DFT results

Crystal & Space group & Functional & Result \\
\hline
Ir2CuAl4 & R-3m & PBEsol & average volume per atom 14.6 Å³/atom \\
tetragonal MnCoIn & I4mm & PET-OMat-S (machine-learned potential) & formation enthalpy 0.06 eV per atom \\